- AgPt<sub>2</sub>Te<sub>3</sub> in #164: DFT-r2SCAN real part of the dielectric constant at a wavelength of 633 nm 11, imaginary dielectric function ε<sub>2</sub>(633 nm) 27
- La<sub>2</sub>NiN<sub>3</sub> in #71: DFT-r2SCAN elastic modulus c<sub>44</sub> 76.1 GPa, elastic modulus c<sub>55</sub> 78.9 GPa, elastic modulus c<sub>66</sub> 80.7 GPa